Calculated properties

Task: estimate the HSE06//r²SCAN+rVV10 result for the reaction HCl(g) → HCl(surface, split or whole) on initially bare monoclinic HfO2(-111), after adsorbing 5.3 HCl per nm² (1.31 nm² cell) (remark: not checked against measurements; a rebuilt layer, which a real surface needn't reach).
Answer: coverage-averaged reaction energy, 0 → this coverage -1.38 eV and mean differential reaction energy over the coverage step from 3.1 per nm² to this coverage -0.99 eV

Q: What does r²SCAN molecular dynamics give for one impact of a neutral 25 eV Ar atom on bare (110) face of W (normally incident on a substrate at 0 K, aimed 0.1 Å off the center of the widest hollow among the outermost atoms, along a line 1.57 and 1.73 Å from two top-layer tungsten atoms, depths from the outermost substrate atom, negative on the vacuum side) (remark: one trajectory, not a mean)?
A: The E_k(slab) after 1.2 fs is 0.00 eV, the E_k(slab) after 7.1 fs is 0.00 eV, the E_k(slab) after 13 fs is 0.00 eV, the E_k(slab) after 19.1 fs is 0.01 eV, the E_k(slab) after 25.4 fs is 0.05 eV and the E_k(slab) after 33 fs is 0.87 eV.

Task: estimate the a collision-limit estimate on CCSD(T)//PBE0-D3(BJ) result for the gas-phase reaction SnMe2F2 → SnMe2F + F (remark: not checked against measurements).
Answer: log10 of the upper limit to the high-pressure-limit rate constant (s⁻¹) at 200 °C -38.6, log10 of the upper limit to the high-pressure-limit rate constant (s⁻¹) at 300 °C -28.8 and log10 of the upper limit to the high-pressure-limit rate constant (s⁻¹) at 400 °C -22.0

Task: estimate the harmonic transition-state theory on r²SCAN+rVV10//rev-vdW-DF2 result for the reaction HCl* → Cl* + H* on Al/Ni-terminated NiAl(110) precovered with 8.5 Cl per nm² (slab area 0.94 × 10⁻¹⁴ cm² per cell) (remark: the same calculation in rev-vdW-DF2 missed its lab check on clean surfaces' barriers; the barrier may be too high, as the path starts above the reactants' lowest state).
Answer: log10 of the forward rate coefficient in s⁻¹ at 200 °C 0.9, log10 of the forward rate coefficient in s⁻¹ at 300 °C 2.6, log10 of the forward rate coefficient in s⁻¹ at 400 °C 3.9, log10 k_b (s⁻¹ per site, unit coverages) at 300 °C 6.2 and log₁₀ of the reaction probability per gas-surface collision at 300 °C, without blocking by the layer -10.0

Task: estimate the r²SCAN-D4//PBE0-D3(BJ) result for the gas-phase reaction PH2(NH2) → PH + NH3 (remark: not checked against measurements; the products need a change of spin).
Answer: enthalpy of activation at 298 K (one step) 228.6 kJ/mol

Q: What does r²SCAN give for an In atom (bonded to 5 O; 3.92 Å from the defect) at interstitial H (charge -1; as H on metal; nearest metals Zn at 1.6 Å, Zn at 1.7 Å, In at 3.2 Å, In at 3.2 Å and Ga at 3.3 Å) in amorphous InGaZnO4 (remark: not checked against measurements; a learned potential made the glass; usually not the lowest form at this charge; without the cell's charged background, about 0.2 eV higher per unit of positive charge; with the core hole its sign may differ)?
A: The initial-state ΔBE(In 1s) vs. the In mean in the defect-free film is 0.32 eV and the In 1s binding energy shift without final-state effects, relative to the same atom in the absence of the defect is -0.08 eV.

Task: estimate the r²SCAN+rVV10 result for the band of the N-H stretch of hydrogen-bonded NH bonded to two Si (the lower in wavenumber of 2 such; one mode per cell) at the reacting site after the step N-H* + SiMe3Cl → N-SiMe2Cl* + CH4 on β-Si3N4(0001) with 6.0 NH2/nm² and 6.0 NH/nm² (computational cell 1.5 nm² in area) (remark: such values missed their lab check in r2SCAN+rVV10; the product may have lower forms; rough for a hydrogen-bonded group).
Answer: anharmonic frequency (Morse estimate) 2943 cm⁻¹

Q: What does ωB97M-V//r²SCAN+rVV10 give for the reaction O-Hf(C5H5)(NMe2)2* + H → O-Hf(C5H5)(NMe2)(NMeCH2)* + H2 (hydrogen abstraction by a radical; following O-H* + HfCp(NMe2)3 → O-Hf(C5H5)(NMe2)2* + HNMe2; the grafted Hf is bonded to one O of the surface) on low-cristobalite SiO2(101) with 4.9 single silanol groups per square nanometre (slab model with a 1.63 nm² lateral cell) (remark: not checked against measurements)?
A: The activation energy from the adsorbed state is 0.07 eV, the TS energy vs. separated reactants is 0.24 eV, the reverse barrier from the adsorbed products is 0.81 eV and the effective energy barrier including the desorption step (largest climb from any state to any later state) is 0.24 eV.